First-principles data

We ran RPBE on Co lattice diffusion in face-centred cubic Cu (remark: the same calculation in r2SCAN missed its lab check) and found that its migration barrier of the pair of substitutional Co and a vacancy on Cu sites is 0.85 eV.